DFT results

Compound  System  Method  Remark  Quadrupole coupling C_Q of ¹⁷O [MHz]
low-density amorphous InGaZnO₄ (5.24 g/cm³)  O atom (bonded to 3 In; 3.44 Å from the defect) at interstitial H (charge -1; as a hydroxyl; nearest metals Ga at 2.5 Å, In at 2.6 Å, In at 2.8 Å, In at 2.8 Å and In at 3.1 Å)  LAK on r²SCAN geometries  such values missed their lab check; a learned potential made the glass; metals trap two of the electrons, and in HSE06 such forms are almost never as stable as charge +1  4.74